Formula, Symmetry, Case, Method, Isotropic ¹³C hyperfine coupling constant [MHz], "Dipolar part of the ¹³C hyperfine interaction, (A∥ − A_iso)/2 [MHz]", Local spin population from Voronoi analysis [electrons]
4H-SiC, P63mc, "Mg on Si's site next to P on C's site, 4H polytype, charge +1, spin 1, on the quasi-cubic site of C and the quasi-cubic site of Si, about Cs symmetry, nucleus: C with 3 Si at 1.85 to 1.89 Å and 1 Mg at 2.11 Å, with the most spin, mean of 2 alike", DD-PBE0 on HSE06 geometries, 22.0, 24.5, 0.522